Computed values

| crystal | space group | system | method | remark | result |
|---|---|---|---|---|---|
| BaYLiSSe2 | Cmcm | - | rSCAN | doubtful: it includes the strain energy of another functional's geometry | formation energy from the elements -2.18 eV per atom |
| D019 MoIr3 | - | uniaxial strain ∥ [1-100]: +3% | GGA-PBEsol | - | density of states within about 0.2 eV of the Fermi energy 0.612 states/eV per atom; strain energy Es 20.22 meV per atom; uniaxial stress (tension positive) 15.04 GPa |
| Cu2ZnGeTe4 | I-4 | uniaxial strain ∥ [001]: +0.5% | PBEsol+D3(BJ)+U | - | strain energy Es 0.081 meV per atom; uniaxial stress (tension positive) 0.214 GPa |
| TiNiCu2 | P4/nmm | - | MACE-MPA-0 (machine-learned potential) | without LO-TO splitting | top zone-centre optical mode 267 1/cm |